(-121) SnZr3O8 surface (P-1) | DFT (r2SCAN) (remark: with the H2O split) | H2O adsorption energy: -1.62 eV
BiAuO2 (C2/c), (010) surface | DFT (r2SCAN) | H2O adsorption energy: -0.55 eV
(0001) BaGeTeO6 surface (P312) | DFT (r2SCAN) | H2O adsorption energy: -1.12 eV
(10-10) La2Si3O9 surface (P63/m) | DFT (r2SCAN) (remark: with the H2O split) | H2O adsorption energy: -1.53 eV